Calculated properties

compound & method & remark & effective metal work function [eV] \\
\hline
crystalline W on amorphous ZrO2 with 7 O/nm² between them & DFT (r2SCAN) & a learned potential made the glass; this method failed its lab check & 3.861 \\
Au$_3$Ca on top of Al$_2$O$_3$ & DFT (r2SCAN) & a learned potential made the glass; this method failed a lab check: effective work function on HfO₂ & 3.878 \\